Simulation summary

Formula & Symmetry & Theory & Result \\
\hline
MnCrNbO6 & P42nm & DFT-r2SCAN & compression modulus 235 GPa \\
Si2C5 & Pna21 & r2SCAN, quasi-harmonic to first order & α$_V$/3 at 300 K (r2SCAN) 10.0 ×10⁻⁶ K⁻¹; linear thermal expansivity α averaged from 300 K to 1000 K using the r2SCAN meta-GGA 10.9 ×10⁻⁶ K⁻¹; average Grüneisen parameter at 300 K (r2SCAN) 0.65; thermal pressure coefficient αK_T at 300 K calculated with r²SCAN 1.36 MPa/K; α$_a$ (300 K, r2SCAN) 17.9 ×10⁻⁶ K⁻¹; axial thermal expansivity along b at T = 300 K from r²SCAN 5.2 ×10⁻⁶ K⁻¹ \\
Dy$_3$Ga$_2$Sn$_3$ & P-62m, no. 189 & DFT-r2SCAN & electrical resistivity due to phonon scattering at 300 K in the direction of highest conductivity, calculated with r²SCAN 25.76 uOhm cm; r2SCAN electrical resistivity anisotropy ratio (max/min) 1.05; electrical resistivity due to phonon scattering at 77 K, calculated with Ziman's formula and the r2SCAN functional 5.06 uOhm cm; r2SCAN phonon-limited TCR at 300 K 0.350 % per K; Drude momentum relaxation time at T = 300 K calculated with r²SCAN 12.5 fs; ħω_p (r²SCAN) 3.83 eV \\
D88 pentatitanium trisilicide & - & DFT-r2SCAN & magnetic moment per atom 0.00 μB/atom \\